First-principles data

LiCuO [I4<sub>1</sub>/acd]
functional: DFT (r2SCAN)
average LO phonon energy: 66 meV
ε<sub>∞</sub> (polaron model input): 5.27
static dielectric constant used in the polaron calculation: 8.0